Simulation summary

HgGa2SnCl8 (R-3m); r2SCAN+rVV10; formation energy relative to the convex hull 50 meV/atom; cohesive energy E_c 2.92 eV/atom; mass density 3.63 g/cc; ΔH_f (incl. SOC) -1.179 eV/atom
FeGaIrMn (F4̄3m); r2SCAN meta-GGA; magnitude of the spin contribution to the manganese magnetic moment in the presence of SOC 3.60 μB; magnitude of the spin contribution to the iron magnetic moment in the presence of SOC 2.97 μB; magnitude of the spin contribution to the iridium magnetic moment in the presence of SOC 0.49 μB; total spin mag. moment incl. SO coupling 6.97 μB per formula unit
HoMgSn (I4/mmm); r2SCAN meta-GGA; absorptive part of the interband relative permittivity at 0.5 eV 30; absorptive part of the interband relative permittivity at 0.75 eV 27; absorptive part of the interband relative permittivity at 1 eV 23; absorptive part of the interband relative permittivity at 1.25 eV 20; absorptive part of the interband relative permittivity at 1.5 eV 17; absorptive part of the interband relative permittivity at 2 eV 16
EuPd (Cmcm); r2SCAN meta-GGA; bare plasma frequency ω_pl 1.61 eV; root-mean-square Fermi velocity 1.88 ×10⁵ m/s; ρλ 48.9 ×10⁻¹⁶ Ω m²; minimum plasma frequency 1.49 eV; plasma frequency along the direction where it is highest 1.68 eV; ρλ product along the best axis 38.7 ×10⁻¹⁶ Ω m²
ReTeS (F-43m); r2SCAN + SOC; E_g (r2SCAN+SOC) 0.12 eV
Ag2Cr2O7 (C2/m); HSE06 hybrid DFT; theoretical smallest valence-to-conduction band separation at the same k-point 2.14 eV; theoretical band gap in the presence of spin-orbit coupling 1.98 eV
Bi₃In₃Sr (P2₁/m); r2SCAN+rVV10; electric field gradient (EFG) V_zz at strontium nuclei -1.80 ×10²¹ V/m²; EFG asymmetry parameter η at the Sr site 0.84; magnitude of the Sr quadrupole coupling constant 13.3 MHz; position of the highest-frequency peak in the strontium NQR spectrum 2.08 MHz
cadmium monosulfide (Pmmn); r2SCAN+rVV10; hole effective mass along a 0.34 m₀; hole effective mass along [001] 1.4 m₀; effective hole mass parallel to b 3.5 m₀; vs expt.: CdS (wurtzite, P63mc): hole mass = 0.7 m_e (in the basal plane, A valence band), hole mass = 0.81 m_e (along c, B valence band)